{"formula": "TlBi3Te2I6", "sg": "C2", "xc": "HSE06 with spin-orbit coupling", "difference between the direct and fundamental band gaps (HSE06+SOC) [eV]": 0.10, "HSE06 band gap reduction due to spin-orbit coupling [eV]": 0.93}